amorphous SiO2 with 4.1 OH per nm², band of the C-H stretch of CH3 bonded to N (one mode per cell) at the reacting site after the step O-H* + SiMe3(NMe2) → O-SiMe2(NMe2)* + CH4, 1.5 nm² cell
functional: DFT-PBEsol
remark: not checked against measurements; one small patch, and a learned potential made the glass; the product may have lower forms; rough, from few k-points
IR band intensity per simulation cell (sum over both field directions parallel to the surface): 3.2 km/mol